{"compound": "Ir/Ir(111), single adatom at a B-type step with alternating Ir and Ru edge atoms", "method": "r²SCAN+rVV10", "remark": "this method missed its lab check on barriers; the slab's magnetism may be an artefact; the added element's arrangement is assumed", "downhill exchange barrier at the step, from the upper edge [eV]": 0.445, "ES barrier for descent by exchange, E_saddle(step) − E_saddle(terrace) [eV]": -0.123}